Computed values

| crystal | space group | case | theory | remark | result |
|---|---|---|---|---|---|
| La3FeC3 | Cmcm | - | BLYP | - | net spin moment 0.1 μB per atom |
| KIrS2 (11-20) | R-3m | 5.6 Å film | optB86b-vdW | - | electron work function 3.6 eV |
| CoOsF6 | R-3 | - | r²SCAN | doubtful: the run may have ended in a false, metastable or unconverged electronic or spin state | heat of formation -2.0 eV atom⁻¹ |
| GaAlB2P4 | Cm | (010) surface, 8.7 Å film | r²SCAN+D3(BJ)-ATM | - | valence band maximum below the vacuum level 5.6 eV |